DFT results

BaY5Ag6 (space group Cmmm, no. 65) by r2SCAN meta-GGA -> formation energy from the elements -0.25 eV per atom
Rh2NiSb (space group P4/mmm) by r2SCAN meta-GGA -> formation energy from the elements -0.23 eV per atom